Formula & Case & Functional & Remark & ¹⁷O quadrupole coupling C_Q (eQV_zz/h) [MHz] \\
\hline
amorphous In-Ga-Zn oxide (In:Ga:Zn = 3:2:1) & O atom (bonded to 1 In, 1 Ga and 1 Zn; 2.92 Å from the defect) at an O vacancy holding one H (charge -1; as H on metal; the missing O was bonded to 2 In and 2 Ga; nearest metals Ga at 1.7 Å, Ga at 1.9 Å, In at 2.9 Å, In at 3.4 Å and In at 3.4 Å) & HSE06 on r²SCAN geometries & such values missed their lab check; a learned potential made the glass; it may ionize in a larger cell; metals trap two of the electrons, and in HSE06 such forms are almost never as stable as charge +1; includes a lasting rearrangement of the glass & 4.00 \\